transition-state theory on RPBE with r2SCAN+rVV10's prefactor run on a single Co adatom on Cu(100) with Bi in a quarter of its top layer (remark: not checked against measurements; the adatom is metastable, as it's lower once it enters or rearranges the surface; the added element's arrangement is assumed; the prefactor is assumed, and may be tenfold off; only a scale, as the barrier is under 3 kT) finished: rate per path of exchange with a surface atom (25 °C) = 1.8e+11 s⁻¹, rate per path of exchange with a surface atom (100 °C) = 3.3e+11 s⁻¹, rate per path of exchange with a surface atom (250 °C) = 6.3e+11 s⁻¹, rate per path of exchange with a surface atom (400 °C) = 9.1e+11 s⁻¹